r2SCAN predicts that an O atom (neighbours Ga at 1.87 Å (which has 4 O), Zn at 2.02 Å (4 O), In at 2.24 Å (6 O), In at 2.50 Å (5 O); 3.08 Å from the defect) at interstitial H (charge -1; as H on metal; nearest metals Zn at 1.8 Å, In at 1.9 Å, Ga at 2.6 Å, Zn at 2.7 Å and Ga at 3.4 Å) in underdense amorphous InGaZnO4 of density 5.53 g/cm³ (remark: not checked against measurements; a learned potential made the glass; usually not the lowest form at this charge; without the cell's charged background, about 0.2 eV higher per unit of positive charge; with the core hole its sign may differ) has an initial-state contribution to the O 1s binding energy shift from the average over O atoms in the defect-free film of 0.00 eV and an initial-state contribution to the O 1s binding energy shift, referenced to the same atom with no defect present of 0.38 eV.